Calculated properties

Q: What does transition-state theory on r²SCAN+rVV10 give for the reaction Mo(CO)6 → Mo(CO)5* + CO* at a full inhibitor layer of pyridine (bound by pyridine → C5H4N* + ½ H2; 4.5 per nm²) on pristine TiN(100) (1.78 nm² cell, gas at 10 Pa) (remark: not checked against measurements; from a constrained structure, not a true saddle; the inhibitors move aside, over an unknown barrier; with estimated vibrations)?
A: The log10 of the reaction probability per collision (250 °C) is -43.2.